DFT results

compound, symmetry, case, functional, result
AgCo2Cu2Ni, Amm2, "m/n superlattice, m = 1, n = 1", PBEsol+DMFT, largest lasting magnetic moment of any d shell in the paramagnetic regime 1.458 Bohr magnetons; largest instantaneous d-shell moment m_inst 1.782 Bohr magnetons; QP mass enhancement 5.224
CuHfSc2, P4/mmm, -, r2SCAN, "near-Fermi-level density of states (DOS, window half-width ≈ 0.4 eV) 1.075 states/eV per atom"